DFT results

the Σ31 (651)[-111] symmetric tilt grain boundary in bcc Nb was studied in DFT (r2SCAN) (remark: may depend on the cell's size), where its min. Nb-Nb interatomic distance, d_min equals 2.56 angstrom.